Relaxed structures from a DFT study of these cases:
- a Ga vacancy with added H near the interface of SiO2 on the polar faces of GaN
- a Ga vacancy near the interface of SiO2 on the polar faces of GaN

They can include metastable forms and reference structures, such as a clean host or a free molecule. Learned potentials proposed many of the starting structures, and made any amorphous part.

A periodic cell (Ga78H7N75O73Si33, charge -1, net moment 1 μB), relaxed in r2SCAN:
266
Lattice="11.4786 0 0 -0.4415 11.4701 0 0.483 -0.349 25.1699" pbc="T T T"
N 2.291 8.862 0.421
N 8.452 7.217 0.498
N 4.586 11.125 0.591
N 9.372 4.194 0.684
N 6.241 4.892 0.729
N 3.212 5.744 0.702
N 0.105 6.492 0.701
N 5.403 8.023 0.672
N 1.877 0.474 0.835
N 0.998 3.481 0.838
N 10.699 9.576 0.811
N 7.714 10.367 0.826
N 10.305 1.202 0.894
N 7.189 1.939 0.881
N 4.1 2.736 0.951
Ga 4.062 9.359 1.21
Ga 3.707 0.897 1.343
Ga 8.007 5.445 1.26
Ga 1.867 7.073 1.254
Ga 10.245 7.749 1.251
Ga 7.19 8.562 1.318
Ga 1.016 10.103 1.313
Ga 6.752 0.127 1.377
Ga 8.967 2.445 1.433
Ga 2.751 4.007 1.429
Ga 11.111 4.752 1.359
Ga 4.988 6.213 1.361
Ga 0.553 1.716 1.498
Ga 5.87 3.197 1.515
Ga 9.445 10.901 1.488
N 8.05 5.506 3.238
N 1.881 7.058 3.229
N 10.238 7.788 3.231
N 4.076 9.331 3.202
N 6.741 0.135 3.327
N 3.663 0.907 3.317
N 11.134 4.735 3.311
N 4.974 6.265 3.295
N 7.179 8.549 3.26
N 1.005 10.085 3.268
N 0.569 1.69 3.413
N 8.94 2.45 3.38
N 5.855 3.2 3.423
N 2.752 3.987 3.356
N 9.405 10.858 3.404
Ga 3.199 5.782 3.933
Ga 0.104 6.536 3.906
Ga 8.493 7.272 3.935
Ga 5.404 8.061 3.908
Ga 2.33 8.826 3.916
Ga 10.725 9.551 3.949
Ga 4.533 11.098 3.944
Ga 1.899 0.389 3.964
Ga 10.274 1.179 4.028
Ga 7.178 1.912 4.01
Ga 4.072 2.694 4.002
Ga 0.986 3.486 3.998
Ga 9.362 4.253 3.966
Ga 6.308 5.005 3.968
Ga 7.622 10.327 3.969
N 1.883 0.39 5.913
N 7.161 1.928 5.94
N 4.067 2.708 5.948
N 0.986 3.471 5.925
N 9.358 4.254 5.911
N 6.299 5.009 5.904
N 3.209 5.773 5.87
N 0.112 6.532 5.871
N 8.491 7.28 5.878
N 5.412 8.063 5.868
N 2.328 8.836 5.869
N 10.728 9.564 5.895
N 7.617 10.337 5.904
N 4.533 11.111 5.897
N 10.272 1.17 5.966
Ga 8.927 2.461 6.544
Ga 11.135 4.742 6.535
Ga 4.976 6.291 6.524
Ga 1.893 7.046 6.503
Ga 4.097 9.327 6.515
Ga 6.746 0.134 6.57
Ga 3.641 0.905 6.556
Ga 0.579 1.679 6.571
Ga 5.85 3.232 6.565
Ga 2.739 4.01 6.561
Ga 8.04 5.526 6.599
Ga 10.243 7.796 6.551
Ga 7.177 8.556 6.611
Ga 0.997 10.087 6.572
Ga 9.388 10.822 6.558
N 4.92 6.055 8.436
N 1.92 7.045 8.429
N 6.755 0.147 8.519
N 3.633 0.91 8.504
N 0.595 1.671 8.523
N 8.915 2.462 8.468
N 5.84 3.233 8.511
N 2.702 4.012 8.501
N 11.133 4.717 8.474
N 10.252 7.791 8.496
N 7.221 8.575 8.488
N 4.06 9.38 8.467
N 1.009 10.092 8.542
N 9.421 10.824 8.498
N 8.026 5.513 8.558
H 4.816 8.748 8.763
Ga 10.253 1.17 9.024
Ga 0.141 6.528 9.006
Ga 7.163 1.944 9.141
Ga 4.043 2.738 9.072
Ga 9.362 4.233 9.136
Ga 2.319 8.79 9.15
Ga 4.547 11.152 9.138
Ga 1.896 0.396 9.225
Ga 0.96 3.458 9.194
Ga 3.181 5.781 9.218
Ga 8.426 7.326 9.204
Ga 10.726 9.545 9.195
Ga 7.635 10.283 9.167
Ga 6.284 4.999 9.281
N 10.223 1.181 10.902
N 0.224 6.522 10.873
N 3.981 2.757 10.957
N 7.122 1.948 11.089
N 9.351 4.209 11.072
N 3.227 5.762 11.131
N 2.384 8.799 11.073
N 7.731 10.352 11.119
N 4.531 11.133 11.102
N 0.893 3.425 11.21
N 8.502 7.273 11.194
N 10.793 9.494 11.24
N 1.923 0.403 11.28
N 6.213 4.955 11.277
Ga 4.17 9.287 11.514
Ga 11.102 4.842 11.61
Ga 10.336 7.606 11.643
N 5.472 8.049 11.602
Ga 6.795 0.136 11.697
Ga 3.75 1.031 11.722
Ga 0.425 1.566 11.707
Ga 8.916 2.419 11.671
Ga 5.719 3.119 11.732
Ga 9.518 10.895 11.678
Ga 2.712 3.999 11.809
Ga 8.015 5.461 11.784
Ga 1.898 7.011 11.791
Ga 7.242 8.61 11.947
Ga 1.108 10.022 11.9
Ga 4.92 6.29 12.038
O 10.658 6.011 13.076
O 10.951 0.327 13.197
O 4.887 2.048 13.214
H 2.681 3.924 13.335
H 1.678 6.957 13.3
O 8.98 2.049 13.448
O 6.688 -0.138 13.454
O 8.201 5.291 13.577
O 7.582 9.011 13.721
O 1.493 9.758 13.653
O 4.76 6.167 13.882
Si 9.84 0.964 14.268
Si 9.622 5.574 14.255
Si 7.124 10.394 14.422
Si 4.974 2.428 14.811
O 8.5 11.207 14.834
O 6.101 3.611 14.886
O 3.208 8.065 14.9
Si 2.411 9.473 14.929
O 10.144 4.27 15.036
O 3.556 10.634 14.968
Si 3.919 6.633 15.165
O 3.535 2.95 15.335
O 9.63 6.838 15.276
O 2.746 5.518 15.441
O 10.613 1.694 15.487
O 0.993 3.492 15.739
O 6.123 10.246 15.713
O 5.423 1.199 15.753
Si 10.904 3.21 15.977
Si 2.5 4.016 15.976
O 7.375 5.841 16.044
Si 4.753 11.074 15.972
Si 6.796 4.308 16.172
O 1.546 9.53 16.289
Si 8.528 6.943 16.438
O 4.777 6.782 16.583
O 7.923 3.298 16.735
O 8.188 8.517 16.676
O 10.507 9.867 16.861
O 5.638 4.433 17.309
O 10.367 3.333 17.522
Si 0.507 9.579 17.494
Si 9.026 9.648 17.493
O 4.249 10.796 17.489
O 2.669 4.033 17.565
O 8.118 10.972 17.702
Si 5.281 5.918 17.876
O 9.127 6.459 17.867
Si 8.831 3.198 18.08
O 0.528 8.162 18.306
O 0.933 10.785 18.515
O 6.613 6.418 18.708
O 8.572 1.815 18.862
Si 2.761 4.841 18.941
Si 4.879 -0.178 19.016
Si 8.012 0.309 19.012
O 4.083 5.784 18.952
O 9.378 9.183 19.014
O 8.373 4.361 19.125
Si 8.151 5.969 19.069
O 6.422 0.27 19.164
O 1.47 5.79 19.179
O 3.994 1.163 19.268
Si 1.006 7.286 19.585
Si 1.2 -0.152 20.043
O 2.885 3.657 20.014
O 4.02 10.052 20.004
O 2.288 8.026 20.233
O 1.653 1.384 20.28
Si 3.128 2.091 20.29
Si 9.441 10.097 20.357
O 8.147 11.06 20.356
O 8.616 6.634 20.459
O 10.694 11.111 20.45
O 11.254 7.114 20.65
Si 2.87 9.365 20.934
O 1.663 10.436 21.044
Si 9.795 7.362 21.298
O 9.526 8.951 21.479
O 3.971 2.174 21.661
O 5.351 0.024 22.329
O 3.245 8.93 22.461
Si 4.84 1.463 22.801
O 9.675 6.754 22.822
O 5.736 8.955 23.387
O 4.913 4.46 23.495
O 11.061 4.587 23.522
O 2.323 5.049 23.542
O 1.118 7.65 23.491
O 6.054 2.232 23.561
O 9.778 2.229 23.597
O 8.36 4.409 23.609
O 6.979 6.565 23.64
O 1.119 1.195 23.712
O 7.787 -0.246 23.782
O 4.281 6.904 23.781
O 8.325 8.642 23.807
Si 2.282 8.706 23.77
Ga 5.601 10.692 23.779
O 9.912 10.659 23.806
O 3.698 1.031 23.94
Ga 0.755 5.9 23.915
Si 8.533 7.057 23.931
O 1.635 10.206 23.855
Si 9.788 3.768 24.031
Ga 6.602 4.002 23.957
Ga 10.855 0.899 24.096
Si 3.773 5.381 24.077
Si 5.737 7.557 24.074
Si 2.307 0.283 24.247
Si 8.446 10.175 24.228
H 7.645 1.558 25.025
H 1.488 3.077 24.984
H 11.127 9.347 24.965
H 4.659 2.413 25.106

A periodic cell (Ga78H7N75O73Si33, charge -1, net moment 1 μB), relaxed in r2SCAN:
266
Lattice="11.4786 0 0 -0.4415 11.4701 0 0.483 -0.349 25.1699" pbc="T T T"
N 2.293 8.86 0.426
N 8.449 7.215 0.5
N 4.583 11.122 0.599
N 9.37 4.192 0.685
N 6.24 4.892 0.733
N 3.213 5.744 0.708
N 0.107 6.491 0.707
N 5.401 8.022 0.678
N 1.88 0.471 0.84
N 0.998 3.478 0.836
N 10.701 9.575 0.816
N 7.709 10.364 0.831
N 10.303 1.198 0.895
N 7.187 1.932 0.887
N 4.099 2.729 0.956
Ga 4.062 9.356 1.224
Ga 8.006 5.444 1.263
Ga 1.869 7.074 1.265
Ga 10.243 7.747 1.254
Ga 7.186 8.558 1.328
Ga 1.019 10.098 1.322
Ga 6.746 0.121 1.392
Ga 3.71 0.89 1.359
Ga 8.966 2.442 1.433
Ga 2.751 4.004 1.429
Ga 11.111 4.749 1.358
Ga 4.989 6.214 1.371
Ga 0.552 1.713 1.497
Ga 5.869 3.194 1.515
Ga 9.442 10.898 1.49
N 8.051 5.502 3.241
N 1.884 7.059 3.239
N 10.235 7.783 3.232
N 4.079 9.325 3.213
N 6.736 0.125 3.342
N 3.669 0.895 3.33
N 11.134 4.73 3.309
N 4.977 6.267 3.306
N 7.174 8.542 3.271
N 1.01 10.075 3.277
N 0.569 1.685 3.411
N 8.94 2.445 3.379
N 5.857 3.197 3.423
N 2.753 3.983 3.355
N 9.403 10.852 3.405
Ga 3.201 5.778 3.936
Ga 0.104 6.532 3.902
Ga 8.491 7.268 3.942
Ga 5.399 8.064 3.941
Ga 2.343 8.825 3.947
Ga 10.725 9.546 3.947
Ga 1.899 0.384 3.964
Ga 10.274 1.173 4.025
Ga 7.178 1.906 4.008
Ga 4.074 2.689 3.999
Ga 0.988 3.482 3.995
Ga 9.363 4.247 3.963
Ga 6.309 5.003 3.97
Ga 7.622 10.316 3.978
Ga 4.53 11.077 3.981
N 1.88 0.387 5.907
N 7.164 1.922 5.936
N 4.069 2.705 5.942
N 0.988 3.466 5.922
N 9.362 4.245 5.908
N 6.303 5.002 5.907
N 3.214 5.766 5.87
N 0.111 6.524 5.865
N 8.491 7.274 5.888
N 5.409 8.061 5.903
N 2.347 8.834 5.901
N 10.726 9.557 5.89
N 7.618 10.319 5.913
N 4.532 11.082 5.935
N 10.273 1.163 5.963
Ga 3.64 0.899 6.547
Ga 8.929 2.453 6.539
Ga 11.138 4.735 6.529
Ga 4.98 6.287 6.532
Ga 1.893 7.04 6.49
Ga 10.248 7.79 6.543
Ga 6.75 0.126 6.562
Ga 0.58 1.674 6.564
Ga 5.852 3.224 6.555
Ga 2.742 4.005 6.554
Ga 8.045 5.516 6.594
Ga 7.169 8.541 6.64
Ga 0.996 10.083 6.562
Ga 9.388 10.814 6.555
Ga 4.114 9.301 6.689
N 4.932 6.043 8.443
N 1.908 7.036 8.411
N 6.765 0.148 8.506
N 3.612 0.955 8.486
N 0.59 1.674 8.516
N 8.919 2.456 8.464
N 5.846 3.225 8.504
N 2.701 4.023 8.496
N 11.136 4.708 8.471
N 10.27 7.781 8.492
N 7.252 8.551 8.522
N 0.945 10.114 8.524
N 9.404 10.824 8.496
N 8.041 5.5 8.559
N 4.009 9.4 8.619
Ga 10.255 1.165 9.015
Ga 0.15 6.514 9
Ga 7.169 1.934 9.13
Ga 4.041 2.751 9.062
Ga 9.374 4.217 9.132
Ga 2.263 8.809 9.085
Ga 4.531 11.173 9.063
Ga 1.894 0.393 9.2
Ga 0.966 3.454 9.183
Ga 3.18 5.794 9.191
Ga 8.473 7.305 9.191
Ga 10.703 9.545 9.189
Ga 7.628 10.281 9.156
Ga 6.301 4.975 9.26
H 5.792 7.813 10.309
N 10.239 1.178 10.895
N 3.992 2.745 10.95
N 0.238 6.5 10.868
N 2.36 8.768 11.033
Ga 4.178 9.269 11.011
N 7.136 1.938 11.079
N 9.364 4.194 11.072
N 3.237 5.756 11.11
N 7.749 10.353 11.122
N 4.558 11.142 11.052
N 0.909 3.415 11.208
N 8.53 7.257 11.196
N 10.803 9.482 11.24
N 1.933 0.388 11.263
N 6.231 4.935 11.268
N 5.558 7.982 11.301
Ga 11.115 4.827 11.609
Ga 10.368 7.594 11.643
Ga 6.793 0.13 11.684
Ga 3.759 1.002 11.687
Ga 0.444 1.556 11.696
Ga 8.926 2.403 11.668
Ga 5.73 3.093 11.725
Ga 9.545 10.897 11.668
Ga 2.723 3.983 11.793
Ga 8.035 5.442 11.779
Ga 1.909 7.007 11.78
Ga 7.327 8.62 11.928
Ga 1.135 10.008 11.891
Ga 4.919 6.225 11.991
O 10.667 6.001 13.075
O 10.967 0.323 13.191
O 4.904 2.05 13.208
H 2.728 3.949 13.32
H 1.7 6.944 13.29
O 6.686 -0.117 13.446
O 8.974 2.021 13.444
O 8.2 5.295 13.573
O 7.432 8.96 13.717
O 1.467 9.758 13.653
O 4.803 6.344 13.815
Si 9.843 0.938 14.256
Si 9.624 5.57 14.251
Si 7.088 10.389 14.409
Si 4.974 2.43 14.803
O 8.51 11.147 14.781
O 6.078 3.64 14.882
O 3.18 8.085 14.933
Si 2.394 9.499 14.927
O 10.133 4.258 15.023
O 3.54 10.66 14.967
Si 3.935 6.674 15.134
O 3.525 2.928 15.327
O 9.633 6.837 15.268
O 2.809 5.5 15.353
O 10.606 1.679 15.479
O 0.99 3.506 15.705
O 6.107 10.259 15.712
O 5.432 1.212 15.754
Si 2.504 4.024 15.937
Si 10.904 3.2 15.958
O 7.381 5.841 16.042
Si 4.738 11.09 15.973
Si 6.794 4.312 16.17
O 1.532 9.571 16.289
Si 8.532 6.947 16.433
O 4.796 6.782 16.55
O 7.918 3.292 16.72
O 8.189 8.522 16.661
O 10.498 9.885 16.861
O 5.642 4.438 17.313
O 10.367 3.329 17.503
O 2.654 4.09 17.526
Si 0.498 9.599 17.497
Si 9.018 9.655 17.488
O 4.239 10.805 17.488
O 8.103 10.977 17.69
Si 5.284 5.93 17.861
O 9.132 6.471 17.862
Si 8.831 3.198 18.063
O 0.522 8.176 18.298
O 0.921 10.8 18.524
O 6.615 6.431 18.693
O 8.571 1.819 18.85
Si 2.758 4.863 18.919
O 4.078 5.811 18.928
Si 4.872 -0.172 19.016
Si 8.005 0.316 19.003
O 9.369 9.193 19.009
O 8.373 4.367 19.102
Si 8.151 5.976 19.059
O 6.414 0.281 19.159
O 1.467 5.806 19.179
O 3.983 1.167 19.263
Si 0.997 7.302 19.582
O 2.894 3.664 19.975
O 4.018 10.058 20.004
Si 1.194 -0.138 20.052
O 2.277 8.045 20.23
O 1.646 1.4 20.283
Si 3.125 2.101 20.283
O 8.142 11.07 20.347
Si 9.433 10.104 20.356
O 8.611 6.633 20.453
O 10.689 11.114 20.461
O 11.244 7.128 20.643
Si 2.867 9.377 20.938
O 1.667 10.457 21.051
Si 9.785 7.366 21.297
O 9.508 8.955 21.475
O 3.97 2.186 21.654
O 5.343 0.028 22.332
O 3.243 8.931 22.46
Si 4.833 1.47 22.798
O 9.666 6.756 22.819
O 5.729 8.959 23.395
O 4.913 4.466 23.497
O 11.057 4.593 23.524
O 2.323 5.047 23.547
O 1.121 7.649 23.493
O 6.05 2.235 23.558
O 9.781 2.231 23.595
O 8.358 4.409 23.611
O 6.973 6.566 23.643
O 1.116 1.188 23.717
O 7.782 -0.246 23.785
O 4.276 6.908 23.787
O 8.32 8.642 23.81
Si 2.286 8.704 23.775
Ga 5.594 10.696 23.785
O 9.905 10.657 23.809
O 3.691 1.041 23.936
Ga 0.757 5.901 23.922
Si 8.527 7.058 23.934
O 1.64 10.204 23.859
Si 9.787 3.769 24.033
Ga 6.599 4.005 23.961
Ga 10.851 0.896 24.098
Si 3.772 5.383 24.083
Si 5.732 7.56 24.08
Si 8.44 10.174 24.234
Si 2.307 0.282 24.252
H 7.642 1.546 25.031
H 1.489 3.073 24.983
H 11.132 9.346 24.969
H 4.655 2.398 25.111

A periodic cell (Ga78H7N75O73Si33, charge -1, net moment 1 μB), relaxed in r2SCAN:
266
Lattice="11.4786 0 0 -0.4415 11.4701 0 0.483 -0.349 25.1699" pbc="T T T"
N 2.287 8.863 0.425
N 8.446 7.218 0.506
N 4.581 11.126 0.597
N 9.366 4.196 0.691
N 6.236 4.894 0.737
N 3.207 5.746 0.707
N 0.1 6.493 0.706
N 5.398 8.024 0.678
N 1.872 0.475 0.84
N 0.992 3.481 0.842
N 10.694 9.577 0.818
N 7.708 10.368 0.834
N 10.3 1.203 0.901
N 7.184 1.939 0.889
N 4.095 2.736 0.956
Ga 4.057 9.36 1.216
Ga 8.001 5.446 1.267
Ga 1.862 7.075 1.26
Ga 10.239 7.75 1.256
Ga 7.184 8.562 1.326
Ga 1.012 10.104 1.319
Ga 6.745 0.128 1.385
Ga 3.702 0.897 1.35
Ga 8.961 2.446 1.439
Ga 2.746 4.008 1.433
Ga 11.106 4.753 1.363
Ga 4.982 6.215 1.367
Ga 0.549 1.717 1.504
Ga 5.864 3.198 1.521
Ga 9.44 10.902 1.494
N 8.043 5.508 3.248
N 1.875 7.058 3.233
N 10.232 7.788 3.238
N 4.07 9.331 3.205
N 6.736 0.135 3.335
N 3.659 0.905 3.322
N 11.127 4.735 3.316
N 4.967 6.266 3.302
N 7.172 8.549 3.272
N 1.001 10.084 3.272
N 0.564 1.69 3.418
N 8.934 2.451 3.386
N 5.849 3.202 3.429
N 2.746 3.986 3.359
N 9.4 10.859 3.411
Ga 3.191 5.782 3.937
Ga 0.1 6.536 3.909
Ga 8.488 7.272 3.938
Ga 5.39 8.064 3.917
Ga 2.328 8.827 3.929
Ga 1.896 0.388 3.971
Ga 10.27 1.182 4.031
Ga 7.171 1.913 4.015
Ga 4.065 2.692 4.007
Ga 0.981 3.486 4.003
Ga 9.356 4.253 3.971
Ga 6.299 5.007 3.975
Ga 10.724 9.552 3.952
Ga 7.617 10.33 3.97
Ga 4.525 11.093 3.96
N 1.878 0.389 5.917
N 7.156 1.928 5.946
N 0.978 3.471 5.93
N 9.349 4.255 5.918
N 6.291 5.011 5.913
N 3.199 5.77 5.872
N 0.101 6.53 5.875
N 8.483 7.285 5.895
N 5.4 8.063 5.879
N 2.324 8.831 5.87
N 10.724 9.564 5.898
N 7.616 10.333 5.916
N 4.531 11.106 5.902
N 10.266 1.171 5.971
N 4.06 2.708 5.951
Ga 11.128 4.741 6.541
Ga 4.959 6.292 6.531
Ga 1.887 7.049 6.505
Ga 10.246 7.799 6.548
Ga 6.732 0.136 6.572
Ga 3.639 0.899 6.566
Ga 0.578 1.678 6.574
Ga 8.919 2.46 6.55
Ga 5.84 3.231 6.569
Ga 2.733 4.008 6.568
Ga 8.03 5.521 6.605
Ga 7.156 8.556 6.55
Ga 4.084 9.326 6.611
Ga 1 10.082 6.581
Ga 9.393 10.825 6.555
N 4.912 6.054 8.444
N 1.9 7.046 8.426
N 6.749 0.147 8.52
N 3.625 0.931 8.508
N 0.584 1.67 8.524
N 8.905 2.458 8.474
N 5.831 3.238 8.515
N 2.691 4.017 8.507
N 11.12 4.72 8.48
N 10.228 7.8 8.5
N 7.227 8.576 8.505
N 4.044 9.378 8.493
N 0.973 10.095 8.544
N 9.406 10.812 8.499
N 8.015 5.515 8.569
H 6.28 8.37 8.845
Ga 10.249 1.17 9.028
Ga 0.139 6.531 9.01
Ga 7.146 1.944 9.148
Ga 4.031 2.74 9.079
Ga 9.357 4.223 9.145
Ga 2.355 8.809 9.116
Ga 4.52 11.098 9.108
Ga 1.895 0.389 9.215
Ga 0.954 3.459 9.196
Ga 3.169 5.793 9.215
Ga 8.483 7.28 9.241
Ga 10.727 9.547 9.217
Ga 7.648 10.36 9.191
Ga 6.271 4.991 9.298
N 10.221 1.172 10.906
N 0.22 6.516 10.874
N 3.978 2.751 10.965
N 7.12 1.942 11.093
N 9.349 4.204 11.08
N 3.229 5.758 11.13
N 2.38 8.788 11.057
N 7.732 10.35 11.127
N 4.535 11.125 11.089
N 0.891 3.421 11.214
N 8.513 7.266 11.207
N 1.918 0.395 11.274
N 6.215 4.942 11.287
N 10.794 9.486 11.256
Ga 4.194 9.251 11.376
N 5.509 8.023 11.545
Ga 11.102 4.839 11.613
Ga 6.777 0.131 11.7
Ga 3.747 1.01 11.698
Ga 0.428 1.56 11.704
Ga 8.913 2.41 11.677
Ga 5.715 3.108 11.746
Ga 10.351 7.599 11.674
Ga 9.525 10.891 11.7
Ga 2.712 3.997 11.812
Ga 8.013 5.45 11.797
Ga 1.903 7.014 11.784
Ga 1.128 10.011 11.898
Ga 4.923 6.287 12.031
Ga 7.248 8.606 11.963
O 10.655 6.022 13.08
O 10.947 0.326 13.206
O 4.901 2.056 13.222
H 2.677 3.927 13.339
H 1.673 6.958 13.292
O 6.702 -0.127 13.46
O 8.982 2.054 13.456
O 8.201 5.301 13.589
O 7.588 9.018 13.729
O 1.484 9.763 13.659
O 4.768 6.189 13.876
Si 9.84 0.969 14.278
Si 9.624 5.583 14.266
Si 7.127 10.402 14.431
Si 4.982 2.434 14.818
O 8.502 11.213 14.848
O 6.105 3.622 14.898
O 3.209 8.072 14.904
Si 2.41 9.48 14.93
O 10.152 4.278 15.039
O 3.553 10.644 14.978
Si 3.924 6.643 15.162
O 3.542 2.955 15.342
O 9.634 6.846 15.286
O 2.755 5.522 15.434
O 10.618 1.702 15.492
O 0.999 3.499 15.743
O 6.121 10.249 15.716
O 5.429 1.204 15.76
Si 10.91 3.218 15.982
Si 2.507 4.024 15.976
Si 4.753 11.08 15.978
O 7.382 5.848 16.055
Si 6.801 4.315 16.183
O 1.546 9.533 16.293
Si 8.533 6.952 16.449
O 4.784 6.786 16.582
O 7.929 3.304 16.742
O 8.191 8.525 16.683
O 10.509 9.875 16.869
O 5.645 4.44 17.322
O 10.372 3.342 17.526
Si 0.51 9.584 17.499
Si 9.029 9.656 17.501
O 4.255 10.802 17.497
O 2.672 4.051 17.566
O 8.12 10.98 17.71
Si 5.284 5.928 17.88
O 9.132 6.469 17.877
Si 8.837 3.205 18.087
O 0.527 8.166 18.311
O 0.937 10.788 18.521
O 6.616 6.43 18.712
O 8.579 1.823 18.87
Si 2.766 4.852 18.944
Si 4.885 -0.173 19.023
Si 8.017 0.318 19.02
O 4.086 5.799 18.955
O 9.379 9.19 19.022
O 8.377 4.37 19.13
Si 8.153 5.978 19.076
O 6.426 0.279 19.174
O 1.474 5.798 19.191
O 3.997 1.167 19.276
Si 1.006 7.294 19.592
Si 1.204 -0.143 20.047
O 2.896 3.664 20.014
O 4.027 10.055 20.011
O 2.284 8.039 20.241
O 1.652 1.396 20.277
Si 3.13 2.098 20.292
Si 9.444 10.104 20.366
O 8.153 11.07 20.364
O 8.615 6.641 20.468
O 10.7 11.114 20.46
O 11.253 7.12 20.657
Si 2.874 9.375 20.941
O 1.675 10.455 21.052
Si 9.795 7.368 21.306
O 9.526 8.957 21.488
O 3.966 2.179 21.669
O 5.348 0.027 22.334
O 3.244 8.936 22.469
Si 4.835 1.466 22.806
O 9.674 6.758 22.831
O 5.733 8.957 23.393
O 4.91 4.463 23.501
O 11.057 4.587 23.529
O 2.318 5.051 23.547
O 1.115 7.651 23.495
O 6.049 2.233 23.568
O 9.772 2.231 23.605
O 8.355 4.412 23.616
O 6.976 6.567 23.646
O 1.114 1.196 23.718
O 7.782 -0.244 23.791
O 4.278 6.906 23.787
O 8.321 8.643 23.815
Si 2.278 8.709 23.775
Ga 5.596 10.693 23.785
O 9.907 10.661 23.815
O 3.693 1.031 23.945
Ga 0.75 5.902 23.92
Si 8.529 7.059 23.938
O 1.627 10.207 23.861
Si 9.783 3.769 24.038
Ga 6.597 4.004 23.963
Ga 10.85 0.9 24.102
Si 3.768 5.383 24.082
Si 5.733 7.559 24.079
Si 8.441 10.176 24.236
Si 2.301 0.284 24.252
H 7.639 1.558 25.033
H 1.482 3.077 24.989
H 11.122 9.348 24.972
H 4.655 2.412 25.111
